First-principles data

## MnCuSb2 (space group P-3m1)
DFT (r2SCAN) results
d_NN(Mn–Cu): 2.73 Å
d_NN(Mn–Sb): 2.74 Å

## C12H14CoF2N2O8 (space group C2/m)
r2SCAN+rVV10 results
stiffness matrix element C44: 3.4 GPa
stiffness matrix element C55: 31.0 GPa
stiffness matrix element C66: 2.4 GPa
stiffness matrix element C15: 6.8 GPa
stiffness matrix element C25: -0.3 GPa
stiffness matrix element C35: 10.2 GPa